DFT results

NbCuAg₁₅P₁₅N₃₂ [P1, #1] / r2SCANh / D_calc 6.26 g/cc / formation energy with respect to competing phases 122 meV atom⁻¹
Co₈TlLi₇C₃₂O₃₂ [R3m, #160] / DFT (r2SCAN) / D_calc 1.94 g/cc / formation energy with respect to competing phases 340 meV atom⁻¹ / cohesive energy of the solid 5.64 eV per atom
RbNi12Be8CdAs4 [Pmmm] / DFT (r2SCAN) / D_calc 6.29 g/cc / formation energy with respect to competing phases 64 meV atom⁻¹ / cohesive energy of the solid 4.19 eV per atom / DOS(EF) 0.43 per eV per atom
Np₇Ni₂O₁₆ [I4₁/amd, #141] / r2SCAN+U / D_calc 10.52 g/cc / formation energy with respect to competing phases 96 meV atom⁻¹
MoYN₃ [C2/c, #15] / DFT (r2SCAN) / D_calc 5.06 g/cc / formation energy with respect to competing phases -63 meV atom⁻¹ / cohesive energy of the solid 5.93 eV per atom
ordered Ga₀.₂₅Al₀.₇₅Te [P3m1, #156] / r2SCAN+rVV10 / D_calc 4.42 g/cc / formation energy with respect to competing phases 4 meV atom⁻¹ / cohesive energy of the solid 3.47 eV per atom
Zn₁₅SrTeS₁₅ [Pmn2₁, #31] / r2SCANh / D_calc 4.18 g/cc
TiRu4Ga3 [I4/mmm] / DFT (r2SCAN) / D_calc 10.04 g/cc / formation energy with respect to competing phases -13 meV atom⁻¹ / cohesive energy of the solid 5.34 eV per atom / DOS(EF) 0.81 per eV per atom